First-principles data

compound	space group	system	method	remark	result
(001) F2Ge3Se5 surface	#82	-	HSE06, as a correction to r2SCAN+rVV10	-	IP (HSE06, most stable facet) 7.70 eV; electron affinity (EA) from the HSE06 hybrid functional 5.33 eV
(0001) Al3LuMgS4Te3 surface	#164	-	HSE06, as a correction to r2SCAN+rVV10	about 2.3 eV more on a face of like energy	IP (HSE06, most stable facet) 5.54 eV; electron affinity (EA) from the HSE06 hybrid functional 2.91 eV
Ge7Se12F4	P-4	(001) surface	HSE06, as a correction to r2SCAN+rVV10	-	IP (HSE06, most stable facet) 7.84 eV; electron affinity (EA) from the HSE06 hybrid functional 5.29 eV
cesium magnesium oxide (Cs2Mg3O4)	#72	(001) face	HSE06, as a correction to r2SCAN	-	IP (HSE06, most stable facet) 2.79 eV; electron affinity (EA) from the HSE06 hybrid functional -2.01 eV
actinium gallium nitride (Ac2GaN3)	#15	(010) face	HSE06, as a correction to r2SCAN+rVV10	about 1.3 eV more on a face of like energy	IP (HSE06, most stable facet) 2.48 eV; electron affinity (EA) from the HSE06 hybrid functional -0.20 eV
(010) ClHInN surface	#31	-	HSE06, as a correction to r2SCAN+rVV10	-	IP (HSE06, most stable facet) 7.47 eV; electron affinity (EA) from the HSE06 hybrid functional 4.34 eV
(110) monazite-type AsLaO4 surface	-	-	HSE06, with the vacuum from r2SCAN	-	IP (HSE06, most stable facet) 8.45 eV
cesium lanthanum thorium oxide (CsLaTh2O6)	#11	(001) face	HSE06, as a correction to r2SCAN	-	IP (HSE06, most stable facet) 2.75 eV; electron affinity (EA) from the HSE06 hybrid functional -1.71 eV
(100) Ba2F2O2Zn surface	#64	-	HSE06, with the vacuum from r2SCAN	-	IP (HSE06, most stable facet) 3.01 eV; electron affinity (EA) from the HSE06 hybrid functional -0.06 eV
(100) BaH2S4 surface	#4	-	HSE06, as a correction to r2SCAN+rVV10	-	IP (HSE06, most stable facet) 5.05 eV; electron affinity (EA) from the HSE06 hybrid functional 2.40 eV
(20-1) F2Hg2O4S surface	#15	-	HSE06, as a correction to r2SCAN+rVV10	-	IP (HSE06, most stable facet) 8.59 eV; electron affinity (EA) from the HSE06 hybrid functional 5.88 eV
Hg3(BF4)2S2	I-4	(001) surface	HSE06, as a correction to r2SCAN+rVV10	the crystal distorts in a learned potential	IP (HSE06, most stable facet) 10.29 eV; electron affinity (EA) from the HSE06 hybrid functional 8.66 eV
(10-1) ordered In0.25Ga0.75N surface	#8	-	HSE06, as a correction to r2SCAN+rVV10	from the mean of two faces 1.0 eV apart	IP (HSE06, most stable facet) 6.01 eV; electron affinity (EA) from the HSE06 hybrid functional 3.79 eV
(001) Cl4Ga4HgS16Zn11 surface	#81	-	HSE06, as a correction to r2SCAN+rVV10	-	IP (HSE06, most stable facet) 8.76 eV; electron affinity (EA) from the HSE06 hybrid functional 6.02 eV
(001) BeCd2InLiMgS6 surface	#10	-	HSE06, as a correction to r2SCAN+rVV10	-	IP (HSE06, most stable facet) 7.44 eV; electron affinity (EA) from the HSE06 hybrid functional 4.57 eV
(100) F4Hg2O3S surface	#14	-	HSE06, as a correction to r2SCAN+rVV10	-	IP (HSE06, most stable facet) 9.31 eV; electron affinity (EA) from the HSE06 hybrid functional 6.50 eV
potassium magnesium oxide (K2MgO2)	#72	(010) face	HSE06, as a correction to r2SCAN	-	IP (HSE06, most stable facet) 3.65 eV; electron affinity (EA) from the HSE06 hybrid functional -0.55 eV
(001) In2P2S5Se3 surface	#8	-	HSE06, as a correction to r2SCAN+rVV10	-	IP (HSE06, most stable facet) 6.48 eV; electron affinity (EA) from the HSE06 hybrid functional 4.38 eV
(101) AlCd2LiMg2Te6 surface	#5	-	HSE06, as a correction to r2SCAN+rVV10	-	IP (HSE06, most stable facet) 6.06 eV; electron affinity (EA) from the HSE06 hybrid functional 3.31 eV
(001) CdHgLi4S8Sn2 surface	#1	-	HSE06, as a correction to r2SCAN+rVV10	-	IP (HSE06, most stable facet) 7.14 eV; electron affinity (EA) from the HSE06 hybrid functional 4.20 eV
(101) CdGeHgS4 surface	#82	-	HSE06, as a correction to r2SCAN+rVV10	-	IP (HSE06, most stable facet) 7.08 eV; electron affinity (EA) from the HSE06 hybrid functional 4.38 eV
actinium sulfide (Ac2S3)	#122	(001) face	HSE06, as a correction to r2SCAN	-	IP (HSE06, most stable facet) 5.09 eV; electron affinity (EA) from the HSE06 hybrid functional 1.95 eV
RbZnSb	P63/mmc	(0001) surface	HSE06, as a correction to r2SCAN+rVV10	about 2.4 eV more on a face of like energy	IP (HSE06, most stable facet) 1.33 eV; electron affinity (EA) from the HSE06 hybrid functional 0.07 eV
(011) As4BrNaS6 surface	#12	-	HSE06, as a correction to r2SCAN+rVV10	a learned potential puts a cut that couldn't be used 0.10 J/m² lower	IP (HSE06, most stable facet) 6.51 eV; electron affinity (EA) from the HSE06 hybrid functional 4.33 eV